{"compound": "GaSrTeO₅", "space_group": "No. 15", "method": "DFT (r2SCAN)", "reflectance (450 nm) [%]": 13, "reflectance (550 nm) [%]": 10, "reflectance (633 nm) [%]": 8, "reflectance (650 nm) [%]": 7}
{"compound": "FeGeF₆", "space_group": "No. 2", "method": "r2SCAN+U", "hole mass (along [1−10]) [m_e]": 23}
{"compound": "monoclinic ErO₂H", "method": "DFT (r2SCAN)", "formation energy [eV per atom]": -2.93}
{"compound": "Ba2V3F10", "space_group": "C2/m", "method": "r2SCAN+U", "elastic constant (C44) [GPa]": 30.5, "elastic constant (C55) [GPa]": 22.7, "elastic constant (C66) [GPa]": 29.6, "elastic constant (C15) [GPa]": -1.4, "elastic constant (C25) [GPa]": 1.3, "elastic constant (C35) [GPa]": 8.8}
{"compound": "Rh₇Y₄As₆", "space_group": "No. 229", "method": "DFT (r2SCAN)", "formation energy [eV per atom]": -1.10}
{"compound": "GaYI", "space_group": "No. 164", "method": "hybrid DFT (HSE06)", "calculated band gap with spin-orbit coupling [eV]": 0.00}
{"compound": "In₃ZnTi₄", "space_group": "No. 123", "method": "DFT (r2SCAN)", "magnetic moment [μB per atom]": 0.00}
{"compound": "Pt₂FeMn", "space_group": "No. 123", "method": "DFT (r2SCAN)", "bulk modulus [GPa]": 196}
{"compound": "Pt₂Ru₃Ta₃", "space_group": "No. 47", "method": "DFT (r2SCAN)", "shear modulus [GPa]": 125, "Young's modulus [GPa]": 325, "Poisson ratio": 0.30, "density [g/cm³]": 16.7, "hydrostatic bulk modulus [GPa]": 277, "universal anisotropy index": 0.33}
{"compound": "PdTiSi", "space_group": "No. 62", "method": "DFT (r2SCAN)", "elastic constant (C44) [GPa]": 100, "elastic constant (C55) [GPa]": 98.9, "elastic constant (C66) [GPa]": 122}
{"compound": "In₉Au₄Mg₁₁", "space_group": "No. 65", "method": "DFT (r2SCAN)", "volume [Å³ per atom]": 21.3}
{"compound": "MgTi₂O₁₀P₂", "space_group": "No. 14", "method": "DFT (r2SCAN)", "mean Bader charge (Mg) [e]": 1.78, "mean Bader charge (Ti) [e]": 2.38, "mean Bader charge (P) [e]": 3.91, "mean Bader charge (O) [e]": -1.44}
{"compound": "HfOS", "space_group": "No. 198", "method": "DFT (r2SCAN)", "mean Bader basin volume (Hf) [Å³]": 11.0, "mean Bader basin volume (O) [Å³]": 11.9, "mean Bader basin volume (S) [Å³]": 22.9}
{"compound": "Au₈Mg₂Ge", "space_group": "No. 71", "method": "DFT (r2SCAN)", "colour CIELAB (L*)": 87, "colour CIELAB (a*)": 1, "colour CIELAB (b*)": 5, "colour CIELAB (C*)": 5}
{"compound": "Au₂YBaGe₂", "space_group": "No. 164", "method": "DFT (r2SCAN)", "absorption of a small sphere in water (400 to 700 nm) [μm²/μm³]": 20, "absorption of a small sphere in water (700 to 1350 nm) [μm²/μm³]": 5.7}
{"compound": "CeNa₃Cs₄F₁₂", "space_group": "No. 229", "method": "DFT (r2SCAN)", "volume [Å³ per atom]": 18.7}
{"compound": "Gd3Mn2C6", "space_group": "P63/m", "method": "DFT (r2SCAN)", "formation energy [eV per atom]": -0.32}
{"compound": "Sn₂Tl₂Se₃", "space_group": "No. 12", "method": "r2SCAN+rVV10", "reflectance (450 nm) [%]": 55, "reflectance (550 nm) [%]": 53, "reflectance (633 nm) [%]": 49, "reflectance (650 nm) [%]": 48}
{"compound": "Bi₂PtTi₄", "space_group": "No. 140", "method": "DFT (r2SCAN)", "electrons per atom (filled shells, Ti 3d)": 2.9, "band centre from the Fermi level (filled shells, Ti 3d) [eV]": -1.73, "electrons per atom (filled shells, Pt 5d)": 8.8, "band centre from the Fermi level (filled shells, Pt 5d) [eV]": -4.54, "electrons per atom (filled shells, Bi 6s)": 1.7, "band centre from the Fermi level (filled shells, Bi 6s) [eV]": -11.44}
{"compound": "CuIn5S8", "space_group": "C2", "method": "r2SCAN shifted to the HSE06 gap", "refractive index at 589 nm (along b)": 2.59, "refractive index at 589 nm (at 28° from a)": 2.60, "refractive index at 589 nm (at 28° from c)": 2.62}
{"compound": "Ga₃RhLa", "space_group": "No. 107", "method": "DFT (r2SCAN)", "volume [Å³ per atom]": 19.8}
{"compound": "Cr₂N", "space_group": "No. 60", "lab value": "Cr2N (P-31m): bulk modulus = 275 GPa", "method": "DFT (r2SCAN)", "log moment slope with log volume": 1.67, "hydrostatic bulk modulus [GPa]": 158}
{"compound": "NiMgF₅", "space_group": "No. 14", "method": "r2SCAN+U", "elastic constant (C46) [GPa]": 14.0}
{"compound": "Pu₃ThRb₄Se₈", "space_group": "No. 166", "method": "r2SCAN+rVV10", "spin polarisation of current [%]": 100}
{"compound": "Ti₃La₄O₁₂", "space_group": "No. 2", "method": "DFT (r2SCAN)", "mean Bader charge (La) [e]": 2.16, "mean Bader charge (Ti) [e]": 2.30, "mean Bader charge (O) [e]": -1.30}
{"compound": "MoCr3N", "space_group": "Pm-3m", "method": "DFT (r2SCAN)", "remark": "metallic, and in good metals electrons carry most of the heat", "bulk over shear modulus": 1.45, "longitudinal sound speed [km/s]": 6.67, "transverse sound speed [km/s]": 3.99, "mean sound speed [km/s]": 4.42, "Debye temperature [K]": 581, "minimum lattice thermal conductivity [W/(m K)]": 1.6}
{"compound": "InScY₂C", "space_group": "No. 123", "method": "DFT (r2SCAN)", "colour CIELAB (L*)": 75, "colour CIELAB (a*)": 0.00, "colour CIELAB (b*)": -1, "colour CIELAB (C*)": 1}
{"compound": "Ni6ZnGe", "space_group": "P-6m2", "method": "DFT (r2SCAN)", "states at the Fermi level per eV per atom of its element (Ni 3d)": 0.82, "states at the Fermi level per eV per atom of its element (Zn 3d)": 0.012, "states at the Fermi level per eV per atom of its element (Ge 4s)": 0.030, "states at the Fermi level per eV per atom of its element (Ge 4p)": 0.16}
{"compound": "Co₂Fe₃CrP₆O₂₄", "space_group": "No. 146", "method": "r2SCAN+U", "calculated band gap [eV]": 0.22}
{"compound": "ZrSc₃As₄", "space_group": "No. 65", "method": "DFT (r2SCAN)", "electrons per atom (filled shells, Sc 3d)": 1.8, "band centre from the Fermi level (filled shells, Sc 3d) [eV]": -2.98, "electrons per atom (filled shells, Zr 4d)": 2.9, "electrons per atom (filled shells, As 4s)": 1.6, "band centre from the Fermi level (filled shells, As 4s) [eV]": -11.35, "electrons per atom (filled shells, As 4p)": 4.0}
{"compound": "VMg₃₀CuO₃₂", "space_group": "No. 47", "method": "r2SCAN+U", "volume [Å³ per atom]": 9.3}
{"compound": "LaC", "space_group": "No. 12", "method": "r2SCAN+rVV10", "colour CIELAB (L*)": 73, "colour CIELAB (a*)": -1, "colour CIELAB (b*)": 20, "colour CIELAB (C*)": 20}